| Crystal | Case | Method | Remark | ¹⁷O C_Q [MHz] |
|---|---|---|---|---|
| InGaZnO4 in a low-density amorphous state at 4.75 g/cm³ | O atom (bonded to 1 Ga and 2 Zn; 3.11 Å from the defect) at an O vacancy holding one H (charge +1; as H on metal; the missing O was bonded to 1 Ga and 3 Zn; nearest metals Ga at 1.7 Å, Zn at 2.0 Å, Zn at 2.3 Å, Zn at 2.6 Å and Ga at 3.8 Å) | HSE06 on r²SCAN geometries | such values missed their lab check; a learned potential made the glass | 3.85 |